First-principles data

Ag7In3 (P3m1), -1.5% biaxial strain in the (0001) plane by LDA (VWN) => density of states N(E) averaged over approximately EF ± 0.2 eV 0.325 states/eV per atom
CsHg4As3 (P4/mmm, no. 123), lattice fixed to that of CsCd4As3 by PBE => density of states N(E) averaged over approximately EF ± 0.2 eV 0.219 states/eV per atom